Simulation summary

compound, space group, measured, functional, lattice constant a [Å], density [g/cm³], mean distance to the nearest neighbour [Å], shortest distance from As to its first shell of neighbours [Å], longest distance from As to its first shell of neighbours [Å]
zinc-blende InAs, F-43m, "a = 6.06 Å (300 K), density = 5.71 g/cm³ (sphalerite)", GGA-PBEsol, 6.092, 5.575, 2.638, 2.638, 2.638